Computed values

With r2SCAN, we obtain for the rubidium ytterbium hafnium fluoride RbYbHfF₇ in Cmcm a first-neighbor distance r(Hf–F) of 2.02 Å, a first-neighbor distance r(Yb–F) of 2.27 Å and a first-neighbor distance r(Rb–F) of 2.95 Å. Calculations on BaZn2SnBi in P4/nmm with r2SCAN+rVV10 yield a first-neighbor distance r(Zn–Sn) of 2.61 Å, a first-neighbor distance r(Zn–Bi) of 2.90 Å and a first-neighbor distance r(Ba–Zn) of 3.56 Å. With r2SCAN, we obtain for the Mg-Ag-In compound Mg₅Ag₆In in Immm a first-neighbor distance r(Mg–Ag) of 2.83 Å and a first-neighbor distance r(Ag–In) of 2.92 Å. With r2SCAN+rVV10, we obtain for Na2SbAsTe4 in P2/m a first-neighbor distance r(As–Te) of 2.93 Å, a first-neighbor distance r(Sb–Te) of 3.05 Å and a first-neighbor distance r(Na–Te) of 3.16 Å.